Computed values

crystal, symmetry, system, theory, remark, result, experimental value
quartz (SiO₂), P3₁21, "(0001) surface, 5.5 Å film", MACE-MPA-0 (machine-learned potential), -, surface energy 2.20 J m⁻², "SiO2 (quartz, P3121): mean surface energy 0.78 J/m² (powder)"
La2 Pb1 Si3 Zn6, P6̄m2, -, r2SCAN, -, formation energy -0.11 eV per atom, -
Ge1 Pd1 Pt1 Si1, Pmn2₁, -, MACE-MPA-0 (machine-learned potential), -, formation energy -0.56 eV per atom, -
As1 Pd1 Se1(110), P2₁3, 4.3 Å film, PBEsol, -, WF 4.86 eV, -
rock-salt LaAs, -, "neutral point defect V_As, 54-atom cell, As-rich", PBE, doubtful: it includes the strain energy of another functional's geometry, ΔEf 2.88 eV, -
Mo1 Se4 Sn1, P6̄m2, -, PBE+D3(BJ), -, a 3.511 Å; c-axis lattice parameter 12.47 Å, -
ordered Ta₀.₅Nb₀.₅P(010), Pc, 14.1 Å film, PBEsol, -, mean NN distance 2.474 Å; distance between the top and bottom atomic planes of the slab 13.09 Å; closest atom–atom distance 2.361 Å, -
B1 Ga1 N1 P1, Pmn2₁, -, PET-OMat-S (machine-learned potential), -, atomic volume 11.9 A^3/atom, -